Calculated properties

4H-silicon carbide, Os-for-Si substitution, 4H polytype, charge +1, spin 1/2, on the quasi-cubic site of Si, about Cs symmetry, nucleus: Si with 4 C at 1.87 to 1.91 Å, 3.09 Å from the atom with the most spin, mean of 2 alike by r2SCAN on HSE06 geometries → net spin on the atom (in its Voronoi cell) 0.019 electrons